Computed values

Task: estimate the r2SCAN+rVV10 result for C₁₅H₁₅NSe₂ (P-1).
Answer: E_form 0.0 eV per atom

Task: estimate the r2SCAN+U+rVV10 result for cobalt(II) hydroxide (Co(OH)₂) (C2/m).
Answer: E_form -1.1 eV per atom
Experimentally, Co(OH)2 (phase not stated) has a formation enthalpy of -539.7 kJ/mol (precipitated).